First-principles data

Ba1 Fe3 O12 Ti4 (Im-3, no. 204) was studied in r2SCAN+U, where its maximum local magnetic moment equals 3.45 μB, its μ_0M_s equals 0.00 T and its energy gain of the FM state over the most stable alternative spin configuration equals -2 meV per magnetic atom.
Within r2SCAN+rVV10, NiMnSe2 (R3m) is found to have a maximum local magnetic moment of 4.08 μB, a μ_0M_s of 0.43 T, a spin polarization ratio at the Fermi energy (absolute value) of 62 % and an energy gain of the FM state over the most stable alternative spin configuration of 10 meV per magnetic atom.
Experimentally, Ce1 Pd1 Sb1 (phase not stated) has an ordered moment of 0.9 μB (for Ce, low temperature) and a saturation moment per atom of 0.4 μB. Ce1 Pd1 Sb1 (P63mc, no. 186) was studied in r2SCAN, where its maximum local magnetic moment equals 1.01 μB, its μ_0M_s equals 0.16 T, its spin polarization ratio at the Fermi energy (absolute value) equals 72 % and its energy gain of the FM state over the most stable alternative spin configuration equals 2 meV per magnetic atom.
Fe2S3 (Imm2) was studied in r2SCAN, where its maximum local magnetic moment equals 3.31 μB, its μ_0M_s equals 0.00 T and its energy gain of the FM state over the most stable alternative spin configuration equals -582.8 meV per magnetic atom.